VInSbF6 (P3, No. 143) / r2SCAN / maximum local spin moment 2.360 Bohr magnetons
NaOsF6 (R-3) / r²SCANh / maximum local spin moment 1.705 Bohr magnetons
CdNiC2O6 (R-3, No. 148) / HSE06 / maximum local spin moment 1.777 Bohr magnetons
VS2 (P63/mmc, No. 194) / HSE06+D3(BJ) / maximum local spin moment 1.105 Bohr magnetons